non-crystalline SiO$_{2}$ with 1 mol of OH per 6 mol of Si (simulation cell Si$_{36}$O$_{75}$H$_{6}$), one HCl molecule, at the bottleneck in one periodic cell, closest contact 1.60 Å between H of the gas and O of the glass, opening centred 0.51 Å from the nearest atom of the undisturbed structure; r2SCAN on r2SCAN+rVV10 geometries (remark: not checked against measurements; the glass is a bond-switching model; the top is approximate, as no saddle converged); overall permeation barrier along the optimal minimum-energy path (MEP) through the glass, referenced to the isolated gas species 1.00 eV; percolation barrier for diffusion through the glass, measured from the deepest site 1.19 eV
amorphous phase of In-Ga-Zn-O with 1:3:6 cation stoichiometry, O atom (bonded to 4 Zn; 2.73 Å from the defect) at interstitial H (charge -1; as H on metal; nearest metals Zn at 1.6 Å, Zn at 1.7 Å, Zn at 2.7 Å, Zn at 3.0 Å and Zn at 3.0 Å); r2SCAN meta-GGA (remark: such values missed their lab check; a learned potential made the glass; usually not the lowest form at this charge); ¹⁷O quadrupolar coupling constant C_Q 2.24 MHz; quadrupole asymmetry parameter η 0.70
near-surface diffusion of H deeper into Al/Sc-terminated Al$_{3}$Sc(111), H areal density 1.1 × 10¹⁴ cm⁻², depth 0–2.15 Å → 2.15–4.3 Å, lowest-energy subsurface site in each range, w/o tunneling; RPBE + harmonic transition-state theory on rescaled rev-vdW-DF2 geometries and vibrations (remark: not checked against measurements); decimal logarithm of the rate constant k in reciprocal seconds at 200 °C 9.4; decimal logarithm of the rate constant k in reciprocal seconds at 300 °C 10.1; decimal logarithm of the rate constant k in reciprocal seconds at 400 °C 10.5
gaseous ReOF4, name: tetrafluorooxorhenium; ωB97X-D3(BJ); vibrational zero-point energy 0.356 eV; lowest vibrational frequency in the harmonic approximation 92 1/cm; largest harmonic wavenumber 1161 1/cm
amorphous InGaZnO$_{4}$ surface with OH at an areal density of 6.9 nm⁻², O atom (bonded to C, and to Ga of the surface) of intact adsorbed CO2, surface coverage 0.86 nm⁻²; HSE06 ΔSCF on r2SCAN+rVV10 geometries (remark: not checked against measurements; one small patch, and a learned potential made the glass; the surface is metastable, as it has a lower form; at best metastable, as a reacted form is lower; a bond of the surface opens); ΔBE(O 1s) vs. O bonded to C in CO$_{2}$(g) -4.65 eV
Au cluster with 3 atoms on θ-TaN(0001), the next N sites being fully occupied by NH, adsorption only, no surface reaction; DFT (PBEsol) (remark: the same calculation in r2SCAN+rVV10 missed its lab check; an idealized termination); energy of the heaped or upright form less the flat-lying form 0.40 eV
SiMe3Cl adsorbed on Si(110), with one H on each top Si atom, coverage 0.80 per nm², intact; rev-vdW-DF2//r2SCAN+rVV10 (remark: not checked against measurements); E$_{ads}$ (negative for stable adsorption) -0.31 eV
an O vacancy in amorphous Ga-Zn oxide (Ga:Zn = 5:1), 174-atom sample no. 4; DD-PBE0 (remark: a learned potential made the glass; not checked against measurements); migration energy for long-range transport measured from the global-minimum site, charge state +2 1.45 eV
gaseous IrFCl3, name: trichlorofluoroiridium; binary-encounter-Bethe (BEB) theory on Hartree-Fock orbitals with an ωB97M-V threshold (remark: not checked against measurements; its ionization threshold is unsure; Hartree-Fock's electronic state may differ from DFT's); total electron impact ionisation cross-section at 12 eV 0.0613 Å²; total electron impact ionisation cross-section at 15 eV 0.866 Å²; total electron impact ionisation cross-section at 20 eV 3.67 Å²; total electron impact ionisation cross-section at 30 eV 8.13 Å²; total electron impact ionisation cross-section at 50 eV 12.2 Å²; total electron impact ionisation cross-section at 70 eV 13.2 Å²
methylated amorphous SiO2 (a model of SiOCH), with 2.8 Si-CH3 and 1.4 OH per nm², reaction imidazole → N2C3H3* + H* (by N-H scission, opening one of the surface's Si-O bonds), 1.45 nm² cell; optB88-vdW//r2SCAN+rVV10 (remark: r2SCAN+rVV10 missed its lab check on barriers; a lower path may exist; one patch of a glass that a learned potential made; the slab may have a lower form); energy barrier with respect to the adsorbed state 2.60 eV; energy of the transition state with respect to the separated reactants 1.40 eV
Mo(110)-(2×1) with 0.5 ML of O in threefold hollow sites, C atom (bonded to H, 2 C and Mg; C-C 1.39 to 1.44 Å, C-Mg 2.40 Å) of intact adsorbed MgCp2, surface coverage 0.89 nm⁻²; PBEsol ΔSCF on r2SCAN+rVV10 geometries (remark: not checked against measurements; partly dissociated, with a bond stretched by over 18%); core-level C 1s binding-energy shift (relative to C bonded to H, 2 C and Mg in gaseous MgCp2, after adding the adsorbate-free surface's work function) -0.94 eV
Ge-site-doped SiGe (F-43m) with 7.3×10²⁰ Al atoms per cm³ (3.12% of that sublattice), neutral dopants arranged periodically in an ordered alloy, fixed undoped r2SCAN cell, without spin-orbit interaction; r2SCAN meta-GGA (remark: the same calculation in HSE06 missed its lab check); rigid-band m*$_{opt}$ of the dopant-free host at matched hole concentration 0.317 m_0; unscreened plasma energy of the undoped host in the rigid-band approximation at the same hole concentration 1.78 eV